First-principles data

Q: What does unimolecular rate theory on PBE0-D3(BJ) give for gaseous MoI3 (10 Pa in 100 Pa of N2) (remark: the same calculation in ωB97M-V missed its lab check on main-group rates)?
A: The log10 of the upper limit to the total single-step unimolecular decomposition rate in s⁻¹ at 100 °C is -21.1, the log10 of the upper limit to the total single-step unimolecular decomposition rate in s⁻¹ at 200 °C is -14.2, the log10 of the upper limit to the total single-step unimolecular decomposition rate in s⁻¹ at 300 °C is -9.8, the log10 of the upper limit to the total single-step unimolecular decomposition rate in s⁻¹ at 400 °C is -6.7 and the T at which k_uni,max = 0.01 s⁻¹ (upper bound, all one-step unimolecular decomposition channels) is 655 °C.

Q: What does unimolecular rate theory on CCSD(T)//PBE0-D3(BJ) give for gaseous Hdmap (10 Pa in 100 Pa of N2, Hdmap: 1-dimethylamino-2-propanol) (remark: the same calculation in ωB97M-V missed its lab check on main-group rates; faster routes may be missing)?
A: The log10 of the upper limit to the total single-step unimolecular decomposition rate in s⁻¹ at 100 °C is -25.5, the log10 of the upper limit to the total single-step unimolecular decomposition rate in s⁻¹ at 200 °C is -16.0, the log10 of the upper limit to the total single-step unimolecular decomposition rate in s⁻¹ at 300 °C is -9.6, the log10 of the upper limit to the total single-step unimolecular decomposition rate in s⁻¹ at 400 °C is -5.0 and the T at which k_uni,max = 0.01 s⁻¹ (upper bound, all one-step unimolecular decomposition channels) is 490 °C.

Q: What does unimolecular rate theory on r²SCAN-D4//PBE0-D3(BJ) give for gaseous SiBr3Cl (10 Pa in 100 Pa of N2) (remark: the same calculation in ωB97M-V missed its lab check on main-group rates)?
A: The log10 of the upper limit to the total single-step unimolecular decomposition rate in s⁻¹ at 100 °C is -32.8, the log10 of the upper limit to the total single-step unimolecular decomposition rate in s⁻¹ at 200 °C is -22.7, the log10 of the upper limit to the total single-step unimolecular decomposition rate in s⁻¹ at 300 °C is -16.3 and the log10 of the upper limit to the total single-step unimolecular decomposition rate in s⁻¹ at 400 °C is -11.9.

Q: What does unimolecular rate theory on r²SCAN-D4//PBE0-D3(BJ) give for gaseous CH2CHCHCHCCH (10 Pa in 100 Pa of N2) (remark: the same calculation in ωB97M-V missed its lab check on main-group rates; faster routes may be missing)?
A: The log10 of the upper limit to the total single-step unimolecular decomposition rate in s⁻¹ at 100 °C is -34.8, the log10 of the upper limit to the total single-step unimolecular decomposition rate in s⁻¹ at 200 °C is -23.9, the log10 of the upper limit to the total single-step unimolecular decomposition rate in s⁻¹ at 300 °C is -16.7, the log10 of the upper limit to the total single-step unimolecular decomposition rate in s⁻¹ at 400 °C is -11.6 and the T at which k_uni,max = 0.01 s⁻¹ (upper bound, all one-step unimolecular decomposition channels) is 730 °C.

Q: What does unimolecular rate theory on CCSD(T)//PBE0-D3(BJ) give for gaseous CH3CH(CH3)NCHCHO (10 Pa in 100 Pa of N2) (remark: the same calculation in ωB97M-V missed its lab check on main-group rates; faster routes may be missing)?
A: The log10 of the upper limit to the total single-step unimolecular decomposition rate in s⁻¹ at 100 °C is -22.6, the log10 of the upper limit to the total single-step unimolecular decomposition rate in s⁻¹ at 200 °C is -13.7, the log10 of the upper limit to the total single-step unimolecular decomposition rate in s⁻¹ at 300 °C is -8.0, the log10 of the upper limit to the total single-step unimolecular decomposition rate in s⁻¹ at 400 °C is -3.9 and the T at which k_uni,max = 0.01 s⁻¹ (upper bound, all one-step unimolecular decomposition channels) is 460 °C.

Q: What does unimolecular rate theory on CCSD(T)//PBE0-D3(BJ) give for gaseous Pt(PF3)4 (10 Pa in 100 Pa of N2) (remark: the same calculation in ωB97M-V missed its lab check on main-group rates)?
A: The log10 of the upper limit to the total single-step unimolecular decomposition rate in s⁻¹ at 100 °C is 5.1, the log10 of the upper limit to the total single-step unimolecular decomposition rate in s⁻¹ at 200 °C is 6.3, the log10 of the upper limit to the total single-step unimolecular decomposition rate in s⁻¹ at 300 °C is 6.7 and the log10 of the upper limit to the total single-step unimolecular decomposition rate in s⁻¹ at 400 °C is 6.8.

Q: What does unimolecular rate theory on PBE0-D3(BJ) give for gaseous BH2N(C(CH3)(NCH3))(CH3) (10 Pa in 100 Pa of N2) (remark: the same calculation in ωB97M-V missed its lab check on main-group rates; faster routes may be missing)?
A: The log10 of the upper limit to the total single-step unimolecular decomposition rate in s⁻¹ at 100 °C is -23.1, the log10 of the upper limit to the total single-step unimolecular decomposition rate in s⁻¹ at 200 °C is -14.4, the log10 of the upper limit to the total single-step unimolecular decomposition rate in s⁻¹ at 300 °C is -8.8, the log10 of the upper limit to the total single-step unimolecular decomposition rate in s⁻¹ at 400 °C is -4.8 and the T at which k_uni,max = 0.01 s⁻¹ (upper bound, all one-step unimolecular decomposition channels) is 495 °C.

Task: estimate the unimolecular rate theory on CCSD(T)//PBE0-D3(BJ) result for gaseous ZrBr3 (10 Pa in 100 Pa of N2) (remark: the same calculation in ωB97M-V missed its lab check on main-group rates; a ground state's spin is unsure).
Answer: log10 of the upper limit to the total single-step unimolecular decomposition rate in s⁻¹ at 100 °C -47.3, log10 of the upper limit to the total single-step unimolecular decomposition rate in s⁻¹ at 200 °C -34.6, log10 of the upper limit to the total single-step unimolecular decomposition rate in s⁻¹ at 300 °C -26.4 and log10 of the upper limit to the total single-step unimolecular decomposition rate in s⁻¹ at 400 °C -20.7

Task: estimate the unimolecular rate theory on ωB97M-V//PBE0-D3(BJ) result for gaseous WF5 (10 Pa in 100 Pa of N2) (remark: this method missed its lab check on main-group rates).
Answer: log10 of the upper limit to the total single-step unimolecular decomposition rate in s⁻¹ at 100 °C -46.0, log10 of the upper limit to the total single-step unimolecular decomposition rate in s⁻¹ at 200 °C -32.9, log10 of the upper limit to the total single-step unimolecular decomposition rate in s⁻¹ at 300 °C -24.3 and log10 of the upper limit to the total single-step unimolecular decomposition rate in s⁻¹ at 400 °C -18.3

Q: What does unimolecular rate theory on PBE0-D3(BJ) give for gaseous P(CH3)3 (10 Pa in 100 Pa of N2) (remark: the same calculation in ωB97M-V missed its lab check on main-group rates)?
A: The log10 of the upper limit to the total single-step unimolecular decomposition rate in s⁻¹ at 100 °C is -23.0, the log10 of the upper limit to the total single-step unimolecular decomposition rate in s⁻¹ at 200 °C is -14.1, the log10 of the upper limit to the total single-step unimolecular decomposition rate in s⁻¹ at 300 °C is -8.4, the log10 of the upper limit to the total single-step unimolecular decomposition rate in s⁻¹ at 400 °C is -4.3 and the T at which k_uni,max = 0.01 s⁻¹ (upper bound, all one-step unimolecular decomposition channels) is 475 °C.

Q: What does unimolecular rate theory on CCSD(T)//PBE0-D3(BJ) give for gaseous Rh(CH2CHCH2)(CO)2 (10 Pa in 100 Pa of N2) (remark: the same calculation in ωB97M-V missed its lab check on main-group rates)?
A: The log10 of the upper limit to the total single-step unimolecular decomposition rate in s⁻¹ at 100 °C is -7.6, the log10 of the upper limit to the total single-step unimolecular decomposition rate in s⁻¹ at 200 °C is -2.2, the log10 of the upper limit to the total single-step unimolecular decomposition rate in s⁻¹ at 300 °C is 1.2, the log10 of the upper limit to the total single-step unimolecular decomposition rate in s⁻¹ at 400 °C is 3.3 and the T at which k_uni,max = 0.01 s⁻¹ (upper bound, all one-step unimolecular decomposition channels) is 205 °C.

Task: estimate the unimolecular rate theory on r²SCAN-D4//PBE0-D3(BJ) result for gaseous CH2CO (10 Pa in 100 Pa of N2) (remark: the same calculation in ωB97M-V missed its lab check on main-group rates; faster routes may be missing; the fastest channel needs a change of spin, so may be far slower).
Answer: log10 of the upper limit to the total single-step unimolecular decomposition rate in s⁻¹ at 100 °C -34.3, log10 of the upper limit to the total single-step unimolecular decomposition rate in s⁻¹ at 200 °C -24.3, log10 of the upper limit to the total single-step unimolecular decomposition rate in s⁻¹ at 300 °C -17.9 and log10 of the upper limit to the total single-step unimolecular decomposition rate in s⁻¹ at 400 °C -13.4

Task: estimate the unimolecular rate theory on ωB97M-V//PBE0-D3(BJ) result for gaseous Ru(CH2CHCHCH2)(PhEt) (10 Pa in 100 Pa of N2, PhEt: ethylbenzene) (remark: this method missed its lab check on main-group rates; unsure, as CCSD(T) disagrees).
Answer: log10 of the upper limit to the total single-step unimolecular decomposition rate in s⁻¹ at 100 °C -22.2, log10 of the upper limit to the total single-step unimolecular decomposition rate in s⁻¹ at 200 °C -13.3, log10 of the upper limit to the total single-step unimolecular decomposition rate in s⁻¹ at 300 °C -7.5, log10 of the upper limit to the total single-step unimolecular decomposition rate in s⁻¹ at 400 °C -3.5 and T at which k_uni,max = 0.01 s⁻¹ (upper bound, all one-step unimolecular decomposition channels) 445 °C

Task: estimate the unimolecular rate theory on PBE0-D3(BJ) result for gaseous CH3CHCH2 (10 Pa in 100 Pa of N2) (remark: the same calculation in ωB97M-V missed its lab check on main-group rates; faster routes may be missing).
Answer: log10 of the upper limit to the total single-step unimolecular decomposition rate in s⁻¹ at 100 °C -32.4, log10 of the upper limit to the total single-step unimolecular decomposition rate in s⁻¹ at 200 °C -22.1, log10 of the upper limit to the total single-step unimolecular decomposition rate in s⁻¹ at 300 °C -15.4, log10 of the upper limit to the total single-step unimolecular decomposition rate in s⁻¹ at 400 °C -10.6 and T at which k_uni,max = 0.01 s⁻¹ (upper bound, all one-step unimolecular decomposition channels) 720 °C

Task: estimate the unimolecular rate theory on ωB97M-V//PBE0-D3(BJ) result for gaseous CH3CH(CH3)NCHCHNC(CH2)CH3 (10 Pa in 100 Pa of N2) (remark: this method missed its lab check on main-group rates; faster routes may be missing).
Answer: log10 of the upper limit to the total single-step unimolecular decomposition rate in s⁻¹ at 100 °C -22.5, log10 of the upper limit to the total single-step unimolecular decomposition rate in s⁻¹ at 200 °C -13.7, log10 of the upper limit to the total single-step unimolecular decomposition rate in s⁻¹ at 300 °C -8.0, log10 of the upper limit to the total single-step unimolecular decomposition rate in s⁻¹ at 400 °C -3.9 and T at which k_uni,max = 0.01 s⁻¹ (upper bound, all one-step unimolecular decomposition channels) 460 °C

Q: What does unimolecular rate theory on ωB97M-V//PBE0-D3(BJ) give for gaseous MoOI3 (10 Pa in 100 Pa of N2) (remark: this method missed its lab check on main-group rates; unsure, as CCSD(T) disagrees)?
A: The log10 of the upper limit to the total single-step unimolecular decomposition rate in s⁻¹ at 100 °C is -9.7, the log10 of the upper limit to the total single-step unimolecular decomposition rate in s⁻¹ at 200 °C is -5.0, the log10 of the upper limit to the total single-step unimolecular decomposition rate in s⁻¹ at 300 °C is -2.1, the log10 of the upper limit to the total single-step unimolecular decomposition rate in s⁻¹ at 400 °C is -0.1 and the T at which k_uni,max = 0.01 s⁻¹ (upper bound, all one-step unimolecular decomposition channels) is 305 °C.